Computed values

hexagonal KBC (#187) by RPA@r2SCAN (remark: doubtful: it includes the strain energy of another functional's geometry) => E$_{f}$ 0.14 eV atom⁻¹
orthorhombic Nb$_{5}$Si (#65) by WC (remark: doubtful: it includes the strain energy of another functional's geometry) => E$_{f}$ -0.20 eV atom⁻¹
orthorhombic Ag$_{2}$ZnSnS$_{2}$Te$_{2}$ (#42) by DFT-r2SCAN => E$_{f}$ -0.34 eV atom⁻¹
tetragonal HfIr$_{2}$Si$_{2}$ (#139) by DFT (LDA) => E$_{f}$ -0.87 eV atom⁻¹
tetragonal MgBeSi$_{2}$As$_{4}$ (#82) by DFT-r2SCAN => E$_{f}$ -0.32 eV atom⁻¹
tetragonal Rb$_{2}$TeO$_{4}$ (#139) by DFT-HSE06 => E$_{f}$ -1.31 eV atom⁻¹
hexagonal BiSF (#186) by RPA@r2SCAN => E$_{f}$ -1.30 eV atom⁻¹
hexagonal CrAl$_{2}$ (#191) by OFR2 => E$_{f}$ 0.06 eV atom⁻¹
monoclinic Ga$_{2}$Al$_{2}$N$_{3}$As (#6) by OFR2 => E$_{f}$ -0.69 eV atom⁻¹
Mg2LaZn2 (I4/mmm) by DFT-HSE06 => E$_{f}$ -0.26 eV atom⁻¹
monoclinic TiSi$_{3}$C$_{4}$ (#8) by DFT-r2SCAN => E$_{f}$ -0.25 eV atom⁻¹
monoclinic Hg$_{3}$ZnSeS$_{2}$Te (#8) by DFT-r2SCAN => E$_{f}$ -0.35 eV atom⁻¹
triclinic InCdBiBr$_{5}$Cl (#1) by DFT-r2SCAN => E$_{f}$ -1.04 eV atom⁻¹
tetragonal Zr$_{2}$PdSi$_{2}$ (#127) by DFT-r2SCAN => E$_{f}$ -0.96 eV atom⁻¹
HgMgSe2 (P3m1) by DFT-PBEsol => E$_{f}$ -0.70 eV atom⁻¹
tetragonal InAsS$_{4}$ (#82) by PET-OMat-S (machine-learned potential) => E$_{f}$ -0.21 eV atom⁻¹
cubic ZrTiMoPd (#216) by DFT (LDA) => E$_{f}$ -0.38 eV atom⁻¹
trigonal InGa$_{5}$As$_{3}$Sb$_{3}$ (#156) by DFT-HSE06 => E$_{f}$ -0.31 eV atom⁻¹
tetragonal Cd$_{4}$Cu$_{4}$As$_{3}$P (#107) by vdW-DF3-opt2 => E$_{f}$ 0.03 eV atom⁻¹
Pd4Ag3 (I4/mmm) by DFT (LDA) (remark: doubtful: it includes the strain energy of another functional's geometry) => E$_{f}$ 0.01 eV atom⁻¹
Sr2IrRuFe2Ge4 (C222) by DFT-PBEsol => E$_{f}$ -0.43 eV atom⁻¹
HfZr2S3Se3 (P3m1) by rVV10 => E$_{f}$ -1.50 eV atom⁻¹
ZnMnSn (P4/nmm) by AM05 (remark: not the ground state) => E$_{f}$ 0.02 eV atom⁻¹
rhombohedral Ta$_{2}$NiAl$_{3}$ (#166) by MS-B86bl => E$_{f}$ -0.45 eV atom⁻¹